First-principles data

Sn-doped Σ19 (116)[1-10] symmetric tilt grain boundary in bcc Mo, substitutional at a Mo site 2.6 Å from the GB plane, one solute per 0.61 nm²
functional: DFT (r2SCAN)
remark: this method missed its lab check
E_seg vs. substitutional solute in bulk Mo (E_seg < 0: segregation favored): -1.10 eV